## C18H17FO4 (P-1)
r²SCAN+rVV10 results
mean electron mass: 22.00 m_e

## CsKNa2Se2 (P4mm)
r²SCAN+rVV10 results
mean electron mass: 0.28 m_e

## C22H22N4NiO4 (P-1, no. 2)
r²SCAN+rVV10 results
mean electron mass: 8.80 m_e

## ClI (P2_1/c, no. 14)
r²SCAN+rVV10 results
mean electron mass: 0.77 m_e